Calculated properties

Within r2SCAN, Mg2RuCd [Imm2] (on the lattice of Mg2RuIn) is found to have an electron-phonon coupling constant λ of 0.407 and an electrons' mean free path at 300 K of 6.296 nm.

Within r2SCAN, WNb2Mo3 [Cmmm] is found to have an electron-phonon coupling constant λ of 0.283 and an electrons' mean free path at 300 K of 15.58 nm.

NiRhZr₆ [Pm-3] (lattice parameters set to Nb₆RhNi values) was studied in r2SCAN (remark: doubtful), where its electron-phonon coupling constant λ equals 1.117 and its electrons' mean free path at 300 K equals 1.510 nm.

Ti2SiGe [Amm2] was studied in r2SCAN, where its electron-phonon coupling constant λ equals 0.154 and its electrons' mean free path at 300 K equals 12.22 nm.

WV [Cmmm] (lattice parameters set to TaW values) was studied in PBEsol, where its electron-phonon coupling constant λ equals 0.574 and its electrons' mean free path at 300 K equals 5.048 nm.

W₂GeSi₃ [Amm2] was studied in r2SCAN, where its electron-phonon coupling constant λ equals 0.088 and its electrons' mean free path at 300 K equals 43.68 nm.

Within PBEsol, AlAg₂ [C2/c] is found to have an electron-phonon coupling constant λ of 0.330 and an electrons' mean free path at 300 K of 15.57 nm.

Within PBEsol, InRhZrMg [F-43m] (remark: doubtful: two programs disagree under PBEsol) is found to have an electron-phonon coupling constant λ of 0.734.

Within r2SCAN, IrRu₃ [Pmm2] is found to have an electron-phonon coupling constant λ of 0.443 and an electrons' mean free path at 300 K of 7.660 nm.

Within PBEsol, TaBaO₃ [Pm-3m] is found to have an electron-phonon coupling constant λ of 0.216 and an electrons' mean free path at 300 K of 17.16 nm.

Within PBEsol, ZnPd₂Sc₂ [Immm] (lattice parameters set to Sc₂Ni₂Zn values) is found to have an electron-phonon coupling constant λ of 0.363 and an electrons' mean free path at 300 K of 5.761 nm.

RhRuTi₂ [Fm-3m] was studied in r2SCAN, where its electron-phonon coupling constant λ equals 0.679 and its electrons' mean free path at 300 K equals 3.255 nm.

Within r2SCAN, PtZnMoTa [Pmmm] is found to have an electron-phonon coupling constant λ of 0.526 and an electrons' mean free path at 300 K of 4.638 nm.

Within r2SCAN, AgPdZrMg [F-43m] is found to have an electron-phonon coupling constant λ of 0.691 and an electrons' mean free path at 300 K of 3.015 nm.

Within PBEsol, AlRu [P2₁3] is found to have an electron-phonon coupling constant λ of 0.421 and an electrons' mean free path at 300 K of 3.134 nm.

Within r2SCAN, AlZnCa [Imma] is found to have an electron-phonon coupling constant λ of 0.371 and an electrons' mean free path at 300 K of 9.495 nm.